## Ag$_{12}$InSn$_{2}$ in I4/m
PET-OMAD-S (machine-learned potential) results
formation energy: 0.0 eV per atom

## YAu$_{2}$Al in Fm$\bar{3}$m
DFT (r2SCAN) results
formation energy: -0.8 eV per atom